Formula & Symmetry & System & experimental value & Functional & Remark & Result \\
\hline
As3 Ga4 P1 & P$\bar{4}$3m & - & - & SevenNet-l3i5 (machine-learned potential) & - & highest zone-center phonon frequency of the computed cell 318.7 cm⁻¹; alloy formation enthalpy from the F$\bar{4}$3m parent compounds GaAs and GaP -0.985 meV/atom \\
frankdicksonite (barium fluoride) & - & neutral fluorine vacancy defect (Vac$_{F}$), supercell of 24 atoms & undoped BaF2 (Fm-3m): band gap 10.6 eV & GGA-PBE & - & calculated widest DOS gap near the Fermi level E$_F$ 5.207 eV; calculated energy gap between occupied and unoccupied states 0.350 eV \\
Al1 As3 Ga5 N1 P2 & Cm & - & - & PET-MAD-S 1.6 (machine-learned potential) & - & E$_f$ -0.4 eV per atom \\
ScVMnCo intermetallic & P4mm & (110) facet, 6.2 Å slab & - & GGA-PBEsol & doubtful & average nearest-neighbour interatomic distance 2.400 Å; slab thickness d between the centres of the outermost atoms 4.792 Å; shortest interatomic contact 2.255 Å \\
S3 Te1 Zr2 & P3m1 & neutral zirconium vacancy defect (Vac$_{Zr}$) (3-fold site), relative to the pure elements, supercell of 24 atoms & - & optB88-vdW & doubtful: it includes the strain energy of another functional's geometry & formation energy E$_f$ 4.7 eV \\
Sc$_2$GaAl$_3$N$_6$ (scandium gallium aluminum nitride) & Cm & - & - & GGA-PBEsol & - & calculated widest DOS gap near the Fermi level E$_F$ 3.111 eV; calculated energy gap between occupied and unoccupied states 3.111 eV \\
gamma-yttrium pyrosilicate & P2$_1$/c & (010) facet, 5.4 Å slab & - & GGA-PBE & - & ionization potential 6.1 eV \\
Li2TaNbO6 & R3 & Sn substituting for Nb, 1 in 4 & - & GGA-PBEsol & - & unit-cell edge length a 5.222 Å; lattice constant c 14.17 Å; avg. dopant–NN distance (6 neighbors) 2.080 Å; per-atom volume change ΔV/V$_0$ 0.723 % \\
TiSSe & - & neutral Se vacancy in a sheet, 36-atom cell & - & GGA-PBEsol & doubtful & electronic density of states near the Fermi level (within about 0.4 eV) 0.314 states/eV per atom; spin polarization around the Fermi energy 11.59 % \\
Ta$_5$NbN$_6$ (tantalum niobium nitride) & P$\bar{6}$2m & (10$\bar{1}$0) facet, 4.5 Å slab & - & GGA-PBEsol & - & E$_{surf}$ 3.6 J m-2 \\
Sb4 Se3 Te3 & Pm & 2D form, 1L & - & PBE+D3(BJ) & - & energy of cleavage 0.4 J m-2 \\
WMoS2Se2 & Pm & sheet, 3 layers & - & HSE06@PBE & doubtful: the step to a band edge, which was taken from another method's bands, may not hold here & ionization potential 5.9 eV \\